ordered In₀.₇₅Ga₀.₂₅Se₀.₇₅S₀.₂₅ [P3m1], neutral S on the Se site (S_{Se}) (site 3 of 3), supercell size: 32 atoms, reference: pure elements by PBE+D3(BJ) → formation enthalpy -0.28 eV
VSc₄Zr₂Te₂ [Amm2] by PET-MAD-S 1.6 (machine-learned potential) → incompressibility 70 GPa